DFT results

Formula, Space group, System, Functional, Remark, Effective activation energy of La vacancy diffusion along the c axis at 300 °C (formation + migration) [eV], Effective activation energy for divacancy-mediated diffusion along the c axis at 300 °C (formation + migration) [eV], "Effective diffusion activation energy, interstitial La, c direction, 300 °C, including formation and migration contributions [eV]", "Effective diffusion activation energy, interstitial Si, c direction, 300 °C, including formation and migration contributions [eV]"
lanthanum silicide LaSi2, I4_1/amd, "off-stoichiometric, +0.2 at.% Si", PBEsol + dilute-defect thermodynamics, the same calculation in r2SCAN missed its lab check on diffusion in compounds; a lower path may exist, 3.56, 3.49, 8.85, 3.02